crystal  space group  functional  remark  formation energy from the elements [eV per atom]
Al2Ti2GeO9  C2/m  r2SCAN meta-GGA  -  -2.77
Cu2AuPd5  I4/mmm  r²SCAN+SOC  -  -0.08
Rb3K2CuP2  R-3m  r2SCAN meta-GGA  -  -0.37
Zn3Cu2Au4  C2/m  r2SCAN meta-GGA  -  -0.15
La3FeAl3Si2  P-62m  PET-OMat-S (machine-learned potential)  -  -0.54
IrRu  P-3m1  DFT (PBEsol)  -  -0.02
Si5GeC4  Imm2  DFT (PBEsol)  -  -0.01
Mo3Ti2  R-3m  r2SCAN meta-GGA  -  -0.15
Hf3Ba2O8  C2/m  OFR2  -  -3.47
Ba5Se4Te  Immm  r2SCAN meta-GGA  -  -2.32
Ti8Si  I4/mmm  N12  doubtful: it includes the strain energy of another functional's geometry  -0.25
Mo3TaSe6Te2  P-6m2  rMS-RPBEl  doubtful: it includes the strain energy of another functional's geometry  -0.48